Simulation summary

compound  system  method  formation enthalpy [eV]
filled skutterudite CeFe4As12  neutral N_{i} defect, 34-atom cell, from the pure elements  MACE-MPA-0 (machine-learned potential)  1.9